When a neutral Sc atom on Al's site in clean AlN(11-20) slab (1.07 nm² cell) is calculated with r2SCAN+rVV10 (remark: its k-points omit Γ, so the gap may be too wide), the slab HOMO level with Sc in the outermost atomic layer, relative to vacuum is -5.61 eV, the vacuum-aligned LUMO of the slab with scandium in the top atomic layer is -1.89 eV, the E_HOMO − E_vac of the slab with Sc in the second atomic layer is -6.11 eV and the lowest unoccupied level of the slab with Sc in the second atomic layer, relative to vacuum is -2.15 eV.
We ran hybrid DFT (HSE06) on interstitial Pt in 2H-MoTe2 (P63/mmc) (with the pure elements as reservoirs) (remark: a lower state may be missing; a hybrid suits this metal reservoir poorly; not checked against measurements) and found that its energy of defect formation with the Fermi level at the gap centre is 0.82 eV, its favoured charge state with the Fermi energy at the middle of the band gap is 0.00 e and its E_f(q = 0, EF = E_VBM) is 0.82 eV.
We ran HISS on Tc on Mg's site in MgO (Fm-3m) (net spin 2 μB at charge +3 and 3 μB at charge +2) and found that its ΔQ (+3/+2) is 1.05 amu^½ Å and its largest shift in atomic position between the relaxed +3 and +2 charge states is 0.09 angstrom.
When Ga in place of one Ru atom 2.3 Å below the Ru(10-11) surface is calculated with rev-vdW-DF2 (remark: this method missed its lab check on pure metals), the substitution energy E_sub with GaH3 gas minus 3/2 H2 as the Ga reservoir and solid Ru as the Ru reservoir is -1.33 eV and the segregation energy relative to the equivalent site 4.4 Å below the surface (negative if this site is favored) is 0.17 eV.
We ran PBEsol ΔSCF on r2SCAN+rVV10 geometries on a surface Ti atom (bonded to 2 F and 4 O, and to O of the adsorbate; 1.5 Å below the adsorbate-free surface's top heavy atom) beside intact adsorbed HCOOH on fluorinated anatase TiO2 (101), terminal F density 5.2 nm⁻², bridging F density 5.2 nm⁻² (coverage 0.86 per nm²) (remark: its lab check passed, but had no case like this; its calibration, in a metal, may not carry over; functionals disagree widely; less sure for a transition metal in a compound) and found that its Ti 2p3/2 core ionization energy (relative to the vacuum level of the surface with no adsorbate, calibrated using one experimental peak) is 465.30 eV.
We ran RPBE//r2SCAN+rVV10 on the reaction W(CO)6 → W(CO)5* + CO* (dissociative adsorption) on clean (111) surface of Ag (1.15 nm² cell) (remark: not checked against measurements) and found that its reactant adsorption energy (negative if bound) is 0.36 eV, its ΔE_rxn from the separated reactants to the product is 1.61 eV and its E_rxn at the most stable site found (product vs. separated reactants) is 1.38 eV.
We ran DFT (r2SCAN) on diffusion of the pair of substitutional Ge and a vacancy on Al sites along the coincidence interface of Al3Sc(111) with O-terminated α-quartz SiO2(0001) (matched at 3:4 surface cells, rotated by 30°, SiO2 strained by 1.7% and 1.7%) (remark: this method missed its lab check; an idealized interface; a lower structure may exist) and found that its activation energy for migration along [10-1] is 2.51 eV, its activation energy for migration along [-12-1] is 2.51 eV, its minimum migration barrier over directions, relative to the bulk value is 1.29 eV and its migration barrier in the easiest direction minus the bulk's, plus the segregation energy is -0.91 eV.
When the Σ7 (321)[-111] symmetric tilt grain boundary in fcc Cu (pulled along its normal at 0 K with the lateral lattice held, 50-site bicrystal 4.4 Å across at its narrowest with boundaries 12 Å apart) is calculated with DFT (PBEsol) (remark: not checked against measurements), the (σ_max − σ_max,bulk)/σ_max,bulk, bulk pulled the same way in its primitive cell is -24.3 %.
We ran harmonic transition-state theory on r2SCAN+rVV10//rev-vdW-DF2 on the reaction Rh(hfac)(CO)2* → Rh(CO)2* + hfac* on Rh(211) precovered with 5.6 CH3 per nm² (1.78 nm² cell, hfac: hexafluoroacetylacetonate) (remark: the same calculation in rev-vdW-DF2 missed its lab check on clean surfaces' barriers; a lower path may have been missed; only an estimate, as no saddle converged; the slab's lower magnetic state isn't used; may be too fast, as any rise to the separated fragments isn't counted; DFT didn't follow the whole path) and found that its log10(k1/s⁻¹), forward step, T = 200 °C is 5.3, its log10(k1/s⁻¹), forward step, T = 300 °C is 6.5, its log10(k1/s⁻¹), forward step, T = 400 °C is 7.3 and its log10 γ (reaction probability per gas-phase collision with the surface, no blocking by the layer, 300 °C) is 0.0.
When the gas-phase proton-transfer reaction PtF6 + CH3OH → Pt(CH3O)F5 + HF is calculated with ωB97X-D3(BJ) (remark: a species has a lower, rearranged form), the entropy of reaction at 298 K and 1 bar is 3.3 J/(mol K) and the ΔZPE of reaction is -12.2 kJ mol⁻¹.
When an In atom (bonded to 5 O; to 6 O without the defect; 3.04 Å from the defect) at interstitial H (charge -1; as H on metal; nearest metals Zn at 1.7 Å, Zn at 1.7 Å, Zn at 2.5 Å, Zn at 2.7 Å and In at 3.0 Å) in amorphous phase of In-Ga-Zn-O with 2:1:3 cation stoichiometry is calculated with HSE06 on r2SCAN geometries (remark: such values missed their lab check, which had only other elements; a learned potential made the glass; usually not the lowest form at this charge; includes a lasting rearrangement of the glass), the indium-115 quadrupolar coupling C_Q is -306 MHz.
When a pair made of a N-for-O substitution and a N-for-O substitution in monoclinic hafnium(IV) oxide (on the O site with 3 Hf neighbours at a mean 2.08 Å and the O site with 3 Hf neighbours at a mean 2.08 Å, net spin 0 μB at charge 0 and 1 μB at charge -1, in a metastable form at charge -1) is calculated with HISS (remark: it has rearranged away from the named sites; one charge is never the lowest (negative U); such values missed their lab check), the vertical absorption energy for exciting an electron from the defect at charge -1 to the conduction band is 2.32 eV.
When a C atom (bonded to H and 2 C, and to N of the surface) of intact adsorbed RuCp2 on clean GaN(10-10) surface (coverage 1.01 per nm²) is calculated with HSE06 ΔSCF on r2SCAN+rVV10 geometries (remark: not checked against measurements; partly dissociated, with a bond stretched by over 18%), the core-level C 1s binding-energy shift (relative to C bonded to H, 2 C and Ru in gaseous RuCp2) is 0.45 eV.
We ran HSE06 ΔSCF on a Si atom (bonded to 4 O at 1.57 to 1.77 Å; 2.8 Å from the defect's centre; 4.6 Å into the amorphous SiO2 from the interface) at an O vacancy (charge +2; 3.2 Å into the amorphous SiO2 from the interface) in a stack of amorphous SiO2 on amorphous InGaZnO4 (remark: atoms' shifts narrowly missed their lab check; one small model of the interface; includes a wider rearrangement of the stack; atoms move off their sites; the frozen core made Si's shifts 12% too large in test molecules; not converged with the cell's size) and found that its EB − ⟨EB⟩ for Si 2p (average taken inside the amorphous SiO2 without the defect) is 1.99 eV.
When one additional Ir atom in a densified amorphous SiO2 network (charge +2, Fermi level at mid-gap, mean over cells' lowest sites) is calculated with r2SCAN+rVV10 on r2SCAN geometries (remark: not checked against measurements; the glass is a bond-switching model), the E_sol (ref. bulk Ir) is 7.09 eV and the solution energy referenced to the isolated Ir atom is -0.48 eV.
We ran DFT (r2SCAN) on Cl on O's site in amorphous In-Ga-Zn oxide (In:Ga:Zn = 1:4:1) (mean over sites, Fermi level at the conduction band minimum, against ½Cl2 and ½O2) (remark: a learned potential made the glass; not checked against measurements) and found that its E_form, charge state +1 is 2.00 eV.
We ran ωB97X-D3(BJ) on the transition state of the gas-phase protolysis Al(N(CH3)2)3 + PH3 → Al(N(CH3)2)2(PH2) + HN(CH3)2 (singlet path) and found that its absolute value of the imaginary frequency is 1274 cm^-1, its internuclear distance R(Al–H) of the additional bond between the two reactant fragments is 1.93 angstrom, its Mayer bond index of the additional Al–H bond joining the two reactants is 0.15 and its Hirshfeld partial charge summed over the first reactant's atoms is 0.04 e.
When gaseous FeH(CO)2 (name: dicarbonylhydridoiron) is calculated with binary-encounter-Bethe (BEB) theory on G0W0 levels//ωB97X-D3(BJ) (remark: not checked against measurements; a ground state's spin is unsure), the σ_max (total electron-impact ionization) is 10.5 Å² and the electron energy at the ionization cross section maximum is 96 eV.
We ran RPBE//r2SCAN+rVV10 on the etch step *AlF2 + *O + HF(g) + HF(g) → *AlF2-F + *O-H + HF(g) (HF splitting its H-F bond over AlF2 and O, with a second HF as the proton's relay) on Al2O3(0001) (α phase) with a fluorinated surface of 5.1 terminal and 5.1 bridging F per square nanometre (1.37 nm² cell) (remark: not checked against measurements; other bonds change too; the product isn't quite the equation's) and found that its net energy change from isolated reactants to isolated products is 0.07 eV and its relative energy of the adsorbed product state (separated reactants = 0) is -0.15 eV.
We ran LAK on Al on Hf's site in a stack of monoclinic HfO2(010) between Mo(110) electrodes (8.2 Å from the electrode's outer plane at interface 1, in the monoclinic HfO2, at a site bonded to 7 O, 9.4×10¹³ per cm²) (remark: one site in one model; not checked against measurements) and found that its formation energy at the electrode's Fermi level, against fcc Al and hcp Hf is 2.23 eV.
When the reaction Ir(C2H4)2(Cp)* → Ir(C2H4)(Cp)* + C2H4* on Ir(211) precovered with 5.5 H per nm² (1.82 nm² cell) is calculated with optB88-vdW//rev-vdW-DF2 (remark: the same calculation in rev-vdW-DF2 missed its lab check on clean surfaces' barriers), the apparent activation energy relative to the gas-phase reactant is -2.49 eV.
When adsorbed Al(CH3)I2 on the Al/Cu-terminated (001) facet of the η2 phase of CuAl (lattice parameters a > c > b) is calculated with rev-vdW-DF2, the nearest surface Cu distance from adsorbate Al is 2.38 angstrom, the nearest surface Al distance from adsorbate I is 2.75 angstrom, the r(Al–C) within the adsorbate is 1.96 angstrom, the r(C–H) within the adsorbate is 1.10 angstrom and the r(Al–I) within the adsorbate is 2.77 angstrom.
We ran HSE06 (relaxed in HSE06) on interstitial H in amorphous In-Ga-Mg oxide (In:Ga:Mg = 1:1:1) (154-atom sample no. 5) (remark: a learned potential made the glass; the activation energy is too high, to judge by measurements on In-Ga-Zn oxides) and found that its percolation threshold energy for long-range hopping above the most stable site, charge state +1 is 1.99 eV.
When the reaction H2O → OH* + H* (dissociative adsorption) on bare Re(0001) (1.05 nm² cell) is calculated with transition-state theory on rev-vdW-DF2//r2SCAN+rVV10 (remark: r2SCAN+rVV10 missed its lab check on barriers), the log rate (base 10, s⁻¹ per free site) with the gas at 1 Torr as the initial state, at 100 °C is 2.0, the log rate (base 10, s⁻¹ per free site) with the gas at 1 Torr as the initial state, at 200 °C is 2.1, the log rate (base 10, s⁻¹ per free site) with the gas at 1 Torr as the initial state, at 300 °C is 2.2, the log rate (base 10, s⁻¹ per free site) with the gas at 1 Torr as the initial state, at 400 °C is 2.3, the log10 of the rate constant in s⁻¹ from the adsorbed state at 100 °C is 4.9 and the log10 of the rate constant in s⁻¹ from the adsorbed state at 200 °C is 6.4.
We ran rev-vdW-DF2 on an ordered monolayer of the phosphonic acid C4H11O3P (R-PO(OH)2 → RPO3* + H2, R = butyl) on pristine RuAl(110) (3.19 molecules per nm², 2 per cell) (remark: not checked against measurements; r2SCAN+rVV10's magnetism here may be an artefact; the molecules pull a cation off the surface, and may etch it) and found that its ΔE_rxn per molecule (vs uncoated surface + gas, negative if favourable) is -2.77 eV and its grafting energy per unit area from the vapour onto the ungrafted surface (negative = favourable) is -8.8 eV/nm².
We ran DFT (PBEsol) on interstitial Sb in HfSiO4 (I41/amd) (in the lowest form on its migration path) (remark: a rival form or path lies close; not checked against measurements) and found that its lowest eigenvalue of the elastic dipole tensor in charge state -1, with the Fermi level at the VBM (positive for lattice expansion) is 10.0 eV, its intermediate principal value of the elastic dipole tensor (positive = expansive) for charge state -1, Fermi level at the VBM is 29.7 eV and its largest principal value of the elastic dipole tensor in charge state -1 with the Fermi level at the VBM (positive for lattice expansion) is 50.2 eV.
When gaseous MgH (name: magnesium monohydride) is calculated with binary-encounter-Bethe (BEB) theory on G0W0 levels//ωB97X-D3(BJ) (remark: not checked against measurements), the electron energy at the ionization cross section maximum is 37 eV.
We ran PBEsol ΔSCF on r2SCAN+rVV10 geometries on a surface Ga atom (bonded to 3 O, and to F of the adsorbate; 0.1 Å below the adsorbate-free surface's top heavy atom; one of 3 alike) beside reacted NF3 (split into NO (with O from the slab, with no bond to the surface) and 3 × F (on Ga)) on bare β-Ga2O3(010) (coverage 0.73 per nm²) (remark: its lab check passed, but had no case like this; the surface is metastable, as it has a lower form; other products may be lower) and found that its gallium 2p3/2 core-electron binding energy shift (ΔCEBE) from the same level in the substrate is 0.39 eV.
When the reaction SnH3* + F* + SiH4(g) → SnH4* + SiH3F(g) at a top Sn atom (originally bonded to 5 O and 1 F) on fluorinated rutile SnO2(110) (9.3 F/nm²) (1.29 nm² cell) is calculated with HSE06-D3(BJ)//r2SCAN+rVV10 (remark: not checked against measurements; a state may be metastable; sensitive to the slab's thickness; the last uptake includes an O atom's return to its site), the ΔE_rxn for the ligand-uptake step is -0.05 eV.
When an O atom (of a hydroxyl; neighbours Zn at 2.00 Å (which has 3 O), Zn at 2.10 Å (4 O), Zn at 2.20 Å (5 O); H at 0.990 Å; 0.99 Å from the defect) at interstitial H (charge -1; as a hydroxyl; nearest metals Zn at 2.3 Å, Zn at 2.4 Å, Zn at 2.6 Å, Ga at 2.6 Å and Zn at 2.6 Å) in non-crystalline Ga-Zn oxide of metal composition Ga:Zn = 1:5 is calculated with DFT (r2SCAN) (remark: such values missed their lab check; a learned potential made the glass; metals trap two of the electrons, and in HSE06 such forms are almost never as stable as charge +1; includes a lasting rearrangement of the glass), the ¹⁷O QCC (C_Q) is -3.90 MHz and the asymmetry parameter of the nuclear quadrupole interaction is 0.73.
We ran r2SCAN+rVV10 on Hf atom adsorbed on the surface of a freestanding 1T-HfS2 monolayer (remark: a further charge may be stable) and found that its preferred charge state when the Fermi level lies at the middle of the band gap is 1 e.
We ran DFT (PBEsol) on Pd interstitial migration in CuAu-I ordered InGaAs2 (P-4m2) (an ordered alloy, path: the lowest for long-range travel within one plane, charge 0) (remark: not checked against measurements) and found that its migration energy is 0.18 eV.